Simulation summary

tetragonal Co2Ni2GeSi (P4mm), at the lattice parameters of Pt2Ni2GeSi / PBEsol / transverse speed of sound in a polycrystal 2.336 km/s / elastic Debye temperature 331.6 K
orthorhombic Cu2ZnGeTe4 (Ama2) / SevenNet-l3i5 (machine-learned potential) / transverse speed of sound in a polycrystal 1.569 km/s / elastic Debye temperature 172.4 K
HgBe2Te3 (Imm2) / SG4 / transverse speed of sound in a polycrystal 2.062 km/s / elastic Debye temperature 232.9 K
tetragonal EuAgAl3 (I4mm) / HSE06 / transverse speed of sound in a polycrystal 2.671 km/s / elastic Debye temperature 317.9 K